DFT results

Q: What does r²SCAN+U and HSE06 give for rhombohedral nickel zirconium fluoride (NiZrF<sub>6</sub>) in R-3?
A: The high-frequency dielectric constant ε<sub>∞</sub> is 2.20, the ionic permittivity is 3.53, the refractive index n is 1.48, the n<sub>max</sub> − n<sub>min</sub> is 0.010, the reflectance in the transparent region below the gap is 0.038 and the electronic contribution to the polarizability is 7.87 Å³ per formula unit.

Task: estimate the r²SCAN and r²SCAN+rVV10 result for trigonal ZrMo<sub>2</sub>O<sub>8</sub> in P-31c (remark: has imaginary modes).
Answer: low-frequency dielectric constant 12.5